First-principles data

Formula & Symmetry & Method & Remark & Result \\
\hline
orthorhombic KCaAsO$_{4}$·8H$_{2}$O & Amm2 & r²SCAN+rVV10 shifted to the HSE06 gap & - & refractive index at long wavelengths 1.51; electronic permittivity 2.29; refractive index at 589 nm 1.52; birefringence at long wavelengths 0.017; birefringence at 589 nm 0.017; Abbe number 70 \\
monoclinic IrRh$_{2}$S$_{6}$ & C2/m & r2SCAN & metallic, and in good metals electrons carry most of the heat & bulk over shear modulus 1.70; longitudinal sound speed 5.73 km/s; transverse sound speed 3.29 km/s; mean sound speed 3.66 km/s; Debye temperature 429 K; minimum lattice thermal conductivity 1.1 W/(m K) \\
tetragonal AuNa$_{2}$O$_{2}$ & I4/mmm & r2SCAN & - & calculated band gap 0.00 eV \\
monoclinic CsS$_{2}$SeSiTl & C2/m & r²SCAN+rVV10 & - & energy above hull 0.0 meV/atom; cohesive energy 3.79 eV/atom; density 4.61 g/cm³; formation energy with spin-orbit coupling -0.968 eV/atom \\
triclinic Ag$_{3}$CuS$_{2}$ & P1 & r²SCAN shifted to the HSE06 gap & - & refractive index at long wavelengths 2.70; electronic permittivity 7.27; refractive index at 589 nm 3.15; birefringence at long wavelengths 0.329; birefringence at 589 nm 0.688; onset of direct absorption at 1 per μm 2.07 eV \\
tetragonal Mo$_{5}$TaV$_{4}$ & P4/mmm & r2SCAN & - & width of hyperbolic range 0.00 eV; mean interband ε2 from 800 to 2500 nm 34 \\
orthorhombic GaSbSr & Pnma & r²SCAN+rVV10 & - & states at the Fermi level per eV per atom of its element (Sr 4d) 0.021; states at the Fermi level per eV per atom of its element (Ga 4s) 0.042; states at the Fermi level per eV per atom of its element (Ga 4p) 0.048; states at the Fermi level per eV per atom of its element (Sb 5s) 0.001; states at the Fermi level per eV per atom of its element (Sb 5p) 0.045 \\
RbZrP2Se7 & C2 & r²SCAN+rVV10 & - & quadrupole coupling size (Zr) 31.9 MHz; highest NQR line (Zr) 9.51 MHz; field gradient Vzz (P) 2.51 ×10²¹ V/m²; field gradient's asymmetry (P) 0.02 \\
monoclinic ordered FeSe$_{0.5}$S$_{1.5}$ & Pm & r2SCAN & - & gap slope with pressure 8.4 meV/GPa; calculated gap slope with log volume -1.22 eV; calculated least direct gap slope with log volume -1.41 eV; hydrostatic bulk modulus 146 GPa \\
tetragonal Ga$_{2}$MnNiRh$_{4}$ & P4/mmm & r2SCAN & - & quadrupole coupling size (Ni) 2.54 MHz; highest NQR line (Ni) 1.27 MHz; field gradient Vzz (Rh) -1.22 ×10²¹ V/m²; field gradient's asymmetry (Rh) 0.90 \\
Al$_2$AuAgTe$_4$ & I$\bar{4}$2m, tetragonal & r²SCAN with spin–orbit coupling & - & r2SCAN gap with the coupling 0.64 eV \\
FrMgPO4·6H2O & F-43m & r²SCAN with spin–orbit coupling & - & valence spin splitting 0.00 meV; conduction spin splitting 0.00 meV \\
triclinic C$_{12}$H$_{18}$Cl$_{2}$N$_{2}$O$_{2}$ & P-1 & r²SCAN+rVV10 & - & electron density of states mass 5.5 m_e; effective density of conduction states at 300 K 3.2e+20 per cm³; distance to the next conduction band 0.25 eV; hole mass 20 m_e; hole density of states mass 14 m_e; effective density of valence states at 300 K 1.3e+21 per cm³ \\
cubic Mn$_{3}$Ni$_{20}$P$_{6}$ & Fm-3m & r2SCAN & - & mean Bader basin volume (Mn) 11.5 Å³; mean Bader basin volume (Ni) 11.2 Å³; mean Bader basin volume (P) 11.8 Å³ \\
monoclinic Cu$_{2}$HfSSeTe & C2/m & r2SCAN & - & formation energy -0.82 eV per atom \\
NpPuI6 & C2/c & r²SCAN+rVV10 & - & sizes of spin moments (with spin-orbit coupling, Np) 3.70 μB; sizes of spin moments (with spin-orbit coupling, Pu) 4.78 μB; net spin moment (with spin-orbit coupling) 8.76 μB per formula unit \\
hexagonal AuS$_{2}$Ta & P-6m2 & r2SCAN & - & mean Bader basin volume (Au) 23.1 Å³; mean Bader basin volume (Ta) 13.2 Å³; mean Bader basin volume (S) 19.0 Å³ \\
tetragonal CsK$_{2}$S$_{4}$Sb & I-42m & r²SCAN+rVV10 & - & field gradient Vzz (S) 19.4 ×10²¹ V/m²; field gradient's asymmetry (S) 0.10; quadrupole coupling size (S) 32.5 MHz; highest NQR line (S) 16.3 MHz \\
monoclinic GaGe$_{2}$Ni$_{8}$ & C2/m & r2SCAN & - & field gradient Vzz (Ga) -3.53 ×10²¹ V/m²; field gradient's asymmetry (Ga) 0.03; quadrupole coupling size (Ga) 14.6 MHz; highest NQR line (Ga) 7.29 MHz; field gradient Vzz (Ge) 6.51 ×10²¹ V/m²; field gradient's asymmetry (Ge) 0.78 \\
tetragonal KPPdSe$_{4}$ & I4/mcm & r²SCAN+rVV10 shifted to the HSE06 gap & - & refractive index at long wavelengths 2.35; electronic permittivity 5.53; refractive index at 589 nm 2.57; birefringence at long wavelengths 0.539; birefringence at 589 nm 0.758; onset of direct absorption at 1 per μm 2.79 eV \\
NaTl2AlBr6 & P-3m1 & r²SCAN+rVV10 shifted to the HSE06 gap & - & refractive index at long wavelengths 1.94; electronic permittivity 3.76; refractive index at 589 nm 1.99; birefringence at long wavelengths 0.050; birefringence at 589 nm 0.060; Abbe number 24 \\
Pd6CuIn & P4/mmm & r2SCAN & - & elastic constant (C11) 196 GPa; elastic constant (C12) 153 GPa; elastic constant (C13) 158 GPa; elastic constant (C33) 193 GPa; elastic constant (C44) 69.9 GPa; elastic constant (C66) 63.0 GPa \\
triclinic CuO$_{6}$V$_{2}$ & P-1 & r2SCAN & - & bulk modulus 42 GPa \\
monoclinic Bi$_{2}$Ti$_{8}$V & C2/m & r2SCAN & - & resistivity times mean free path along worst axis 58.9 ×10⁻¹⁶ Ω m² \\